Calculations on a rearranged form of bare β-Si3N4(0001), after replacing 0.7 N per nm² by 3 Br each (1.50 nm² cell) with r2SCAN+rVV10 (remark: a rebuilt layer, which a real surface needn't reach) yield an E_vac(modified) − E_vac(unmodified), each relative to the potential deep in the slab of 0.16 eV.